compound & functional & remark & work of separation [J/m²] \\
\hline
Cr(111) on CaZn$_2$P$_2$(0001) & r²SCAN+rVV10 & this method failed a lab check: work of separation & 2.62 \\